1. gas-phase reaction Cu(dmap)2 → CuH(dmap) + CH3N(CH3)CH2C(CH3)O, dmap: 1-dimethylamino-2-propoxide: r²SCAN-D4//PBE0-D3(BJ) (remark: the same calculation in ωB97M-V missed its lab check on main-group barriers; the saddle lies below the separated products) ΔH‡(298 K), single step 133.2 kJ/mol
2. metal-ferroelectric-metal stack of (001)-oriented P4mm BaTiO3 and Pt(001) electrodes at zero bias, 17 cation planes thick, ending in TiO2, fcc Pt strained to fit the film, abrupt single-domain model: PBEsol with a finer k-mesh on r²SCAN+rVV10 geometries (remark: the same calculation in r2SCAN+rVV10 missed its lab check; carriers spilled into the film in r2SCAN+rVV10, so barriers and fields reflect a pinned band edge, not the interface; includes any change in the interface's bonding) n-type SBH difference between polarization states (away from minus toward the electrode) 0.45 eV
3. amorphous indium gallium zinc oxide with an atomic ratio of In:Ga:Zn = 1:1:4, Ga atom (bonded to 4 O; 2.48 Å from the defect) at interstitial H (charge -1; as a hydroxyl; nearest metals Zn at 2.4 Å, Zn at 2.5 Å, Ga at 2.5 Å, Ga at 2.8 Å and In at 3.2 Å): r²SCAN (remark: not checked against measurements; a learned potential made the glass; it may ionize in a larger cell; metals trap two of the electrons, and in HSE06 such forms are almost never as stable as charge +1; includes a lasting rearrangement of the glass; without the cell's charged background, about 0.2 eV higher per unit of positive charge; with the core hole its sign may differ) initial-state contribution to the Ga 1s binding energy shift from the average over Ga atoms in the defect-free film -0.05 eV, initial-state ΔBE(Ga 1s) vs. the same atom without the defect -0.39 eV
4. alpha-quartz silica, C(i) defect, μ_tot(q = 0) = 0 μB, μ_tot(q = -1) = 1 μB: r²SCAN generalised configuration coordinate offset ΔQ between the 0 and -1 charge states 5.55 amu^½ Å, maximum ionic displacement between the 0 and -1 charge states 0.62 angstrom
5. a-In2O3, O atom (of a hydroxyl; neighbours In at 2.17 Å (which has 6 O), In at 2.35 Å (6 O); H at 0.995 Å; 0.99 Å from the defect) at interstitial H (charge +1; as a hydroxyl; nearest metals In at 2.4 Å, In at 2.4 Å, In at 2.8 Å, In at 2.9 Å and In at 3.3 Å), broadening width 1 eV, energies corrected to reproduce the experimental peak in ZnO: r²SCAN with half a core hole (remark: not checked against measurements; a learned potential made the glass) O K-edge absorption cross section at the 1st of 5 peaks 0.83 Mb, X-ray absorption cross-section σ at the 2nd of 5 O K-edge peaks 0.75 Mb, maximum cross-section of the 3rd of 5 peaks in the O K-edge absorption spectrum 1.12 Mb, O K-edge XAS peak cross-section (peak 4 of 5) 1.07 Mb, O K-edge XAS peak cross-section (peak 5 of 5) 0.50 Mb
6. monoclinic HfO2 of space group P21/c doped with Al (6.25% of cation sites) and Ce (3.12% of cation sites), compensated by vacancies on 1.56% of O sites, cell and ions relaxed to zero stress, single Hf29Al2CeO63 SQS cell: r²SCAN+rVV10 effective coordination number of Al 5.2, mean bond length of aluminum atoms 1.932 angstrom, effective coordination number of Hf 6.6, mean bond length of hafnium atoms 2.121 angstrom, effective coordination number of Ce 6.5, mean bond length of cerium atoms 2.248 angstrom
7. the gas-phase dissociative electron attachment e⁻ + Sn(OH)(dmap) → Sn(dmap)⁻ (rearranged) + OH, dmap: 1-dimethylamino-2-propoxo: r²SCAN-D4//ωB97X-D3(BJ) (remark: not checked against measurements) 0 K thermochemical threshold energy 3.64 eV
8. aluminum nitride (AlN), H(N) defect, uncharged, H shifted off its lattice site, akin to an interstitial next to a vacancy, 1E20 defects per cm³: HSE06 (partly with r²SCAN force constants) + T-matrix and Boltzmann transport (remark: the same calculation in r2SCAN missed its lab check) average phonon-defect relaxation rate 1/τ at 2 THz, mass mismatch only 0.025 ns⁻¹, average phonon-defect relaxation rate 1/τ at 3 THz, mass mismatch only 0.12 ns⁻¹, average phonon-defect relaxation rate 1/τ at 4 THz, mass mismatch only 0.35 ns⁻¹, average phonon-defect relaxation rate 1/τ at 6 THz, mass mismatch only 1.6 ns⁻¹, average phonon-defect relaxation rate 1/τ at 8 THz, mass mismatch only 7.4 ns⁻¹, average phonon-defect relaxation rate 1/τ at 12 THz, mass mismatch only 5.7 ns⁻¹
9. gallium nitride (GaN), Nb(Ga) defect, μ_tot(q = +1) = 1 μB, μ_tot(q = 0) = 2 μB: r²SCAN (remark: one charge would lose its carrier to a band) generalised configuration coordinate offset ΔQ between the +1 and 0 charge states 1.29 amu^½ Å, maximum ionic displacement between the +1 and 0 charge states 0.10 angstrom
10. amorphous HfO2 on amorphous SiO2, O atom (bonded to 2 Si at 1.62 to 1.69 Å and 1 Hf at 2.40 Å; 2.5 Å from the defect's centre; 0.8 Å into the amorphous SiO2 from the interface) at an O vacancy with added F (charge +1; 0.1 Å into the amorphous HfO2 from the interface) in a stack: PBEsol ΔSCF on HSE06 geometries (remark: atoms' shifts narrowly missed their lab check; one small model of the interface) change in the same atom's O 1s binding energy on introducing the defect 0.68 eV, initial-state contribution to the O 1s core-level shift relative to the same atom without the defect 0.60 eV, O 1s chemical shift due to final-state effects, relative to the same atom in the defect-free system 0.08 eV
11. gas-phase dissociation AsH2(NMe2) → AsH(NMe2) + H: r²SCAN-D4//ωB97X-D3(BJ) (remark: not checked against measurements) bond cleavage energy at 0 K 2.74 eV
12. bare Ru(0001) as against amorphous SiO2 with 4.1 × 10¹⁴ OH/cm², initial uptake of (ethylcyclopentadienyl)(pyrrolyl)ruthenium after the inhibitor bis(dimethylamino)dimethylsilane (100 Pa; a layer with a one-molecule gap in each cell wherever it stays), at 10 Pa precursor: transition-state theory on optB88-vdW//r²SCAN+rVV10 (no better than guessing on published processes) (remark: r2SCAN+rVV10 missed its lab check on sticking probabilities; first steps on ideal surfaces, not a film's selectivity; one patch of a glass that a learned potential made; the limits are for a further step that takes 1 s or no time; the slab has a lower form; this approach missed its lab check on selectivity; uptake on Ru(0001) is rough; uptake on SiO2 is rough) lower bound on the orders of magnitude by which uptake is faster on Ru(0001) than on SiO2 at 150 °C 0.0, lower bound on the orders of magnitude by which uptake is faster on Ru(0001) than on SiO2 at 250 °C 5.1, upper limit of log10(R_Ru(0001)/R_SiO2) for uptake at 150 °C 10.3, upper limit of log10(R_Ru(0001)/R_SiO2) for uptake at 250 °C 8.4
13. overall reaction TaF5(g) + (13/4) SiH3N(CH3)2(g) = TaSi2(s) + (5/4) SiF4(g) + (13/4) CH3NCH2(g) + (13/2) H2(g): optB88-vdW//rev-vdW-DF2 (remark: this method missed its lab check, putting depositions too far uphill) E_elec(products) − E_elec(reactants) 2.43 eV, free energy of reaction, ΔG_r, at 200 °C and a partial pressure of 1 bar for each gas -1.98 eV, free energy of reaction, ΔG_r, at 300 °C and a partial pressure of 1 bar for each gas -2.75 eV, free energy of reaction, ΔG_r, at 400 °C and a partial pressure of 1 bar for each gas -3.53 eV
14. gas-phase reaction SiF(OMe)3 → Si(OMe)3 + F: PBE0-D3(BJ) BDE_298 658.9 kJ/mol, ΔS_rxn at 298 K and 1 bar 149 J/(mol K)
15. Sc in place of Al paired with O in place of N at the 180° domain wall on (21-30) in wurtzite AlN, an IDB* with a kink every 2½ cells, whose step moves those kinks, charge +1, defect at (0.333, 0.667, 0) and (0.333, 0.667, -0.5) of the non-polar parent's cell, one defect per 82 Å² of wall: PBEsol on r²SCAN+rVV10 geometries (remark: not checked against measurements; uncorrected for its images' field, which can attract the wall) ΔE‡ of the domain-wall step through the defect, easier direction 0.540 eV, activation energy for the domain wall to step through the defect (harder direction) 0.698 eV, E_a for domain-wall motion past the defect (overall, easy direction) 1.137 eV, E_a for domain-wall motion past the defect (overall, hard direction) 1.305 eV
16. an isolated pair of neutral Nb and Cs atoms, lowest electronic state found, spin-unrestricted: scalar-relativistic LDA (remark: unlike r2SCAN's) net number of unpaired electrons at 1 Å 0.00, net number of unpaired electrons at 2.2 Å 4
17. intermetallic HfAg [P4/nmm, No. 129]: RPBE unit-cell edge length a 3.471 angstrom, unit cell dimension c 6.745 angstrom
18. C4* (star) → CCC* + C* on CoSi2(111) (Si-terminated), star-C4: three bare carbon atoms around a fourth: harmonic transition-state theory on RPBE//rev-vdW-DF2 (remark: the surface itself rearranges) base-10 logarithm of the forward reaction rate constant in s⁻¹ at 200 °C 0.4, base-10 logarithm of the forward reaction rate constant in s⁻¹ at 300 °C 2.7, base-10 logarithm of the forward reaction rate constant in s⁻¹ at 400 °C 4.3
19. amorphous indium gallium zinc oxide with an atomic ratio of In:Ga:Zn = 3:1:1, In atom (neighbours O at 2.05, 2.14, 2.19 and 2.30 Å; nearest metal Zn at 3.01 Å; 2.12 Å from the defect) with the most spin in its sphere at an O vacancy (charge +1; the missing O was bonded to 4 In; nearest metals In at 2.1 Å, In at 2.2 Å, In at 2.5 Å, In at 2.6 Å and In at 3.6 Å): r²SCAN (remark: not checked against measurements; a learned potential made the glass; the structure isn't a minimum in HSE06; this method's Ga and In couplings were 30 to 70% too small in two measured radicals; the isotropic part lacks core polarization; this form is never the stable one in HSE06) ¹¹⁵In isotropic hyperfine coupling constant 2040 MHz, ¹¹⁵In HFCC (smallest-magnitude principal component) 1968 MHz, ¹¹⁵In hyperfine coupling tensor principal component (intermediate in magnitude) 1972 MHz, ¹¹⁵In hyperfine coupling tensor principal component (largest in magnitude) 2180 MHz
20. alpha-Ga2O3 [R-3c], As on O's site, charge -1, no free-carrier scattering, averaged over directions: r²SCAN + T-matrix and Boltzmann transport (remark: this method missed its lab check on dopants that give free carriers; the defect's scattering is probably a little low) threshold defect concentration (10% decrease in lattice thermal conductivity κ_lat, 300 K) 1.8e+19 per cm³, threshold defect concentration (50% decrease in lattice thermal conductivity κ_lat, 300 K) 3.4e+20 per cm³
21. the aqueous cleavage of the Si-C bond of Si(OH)3-CH2SiH3 (a cluster model of SiC or SiCO) by acid hydrolysis with H3O⁺, 3 further explicit waters, etchant at 1 mol/L, dissociative path: DLPNO-CCSD(T)/CBS//B3LYP-D4 plus ωB97M-V/SMD solvation (remark: this method missed its lab check; probably too high, as the hydronium must stay beside the bond) G_rel of the product complex (25 °C, reference: infinitely separated reactants) -34.5 kJ/mol
22. H-terminated Si(001)-2×1 (except at the reaction site), reaction Si2Cl6(g) → Si2Cl5* + Cl* (dissociative adsorption) at the two atoms of one dimer (bare Si and bare Si), periodic cell with a 2.36 nm² cross section: transition-state theory on rev-vdW-DF2//r²SCAN+rVV10 (remark: r2SCAN+rVV10 missed its lab check on barriers) log10(r/s⁻¹) per free site from the gas at 1 Torr and 400 °C 2.2, log10(r/s⁻¹) per free site from the gas at 1 Torr and 600 °C 1.7, log10(r/s⁻¹) per free site from the gas at 1 Torr and 800 °C 1.5, log10(r/s⁻¹) per free site from the gas at 1 Torr and 1000 °C 1.3, log10 of the rate constant (s⁻¹) for reaction from the adsorbed state at 400 °C 11.0, log10 of the rate constant (s⁻¹) for reaction from the adsorbed state at 600 °C 11.2
23. WF6 + SiH2Cl2 → WHF5 + SiHCl2F (gas-phase ligand exchange): ωB97M-V//ωB97X-D3(BJ) (remark: not checked against measurements) activation enthalpy at 298 K relative to the separated reactants on the singlet surface 103.8 kJ/mol
24. HfAl2O5 (amorphous), reaction Hf-O + HF → Hf-F + H-O of one molecule with one Hf-O bond, product structure, from one representative bond of length 2.12 Å between the attacked Hf (bound to 8 O) and the departing O (bound to 3 Hf, at 90° and 95° to the bond): r²SCAN+rVV10 (remark: a learned potential made the glass; other bonds change too; the molecule falls apart with no barrier) q_Bader(attacked Hf) 2.61 e, Bader charge q(O) of the leaving atom -1.32 e, Bader charge of the fluorine from the molecule -0.75 e, Bader effective charge of the H atom that undergoes transfer 0.65 e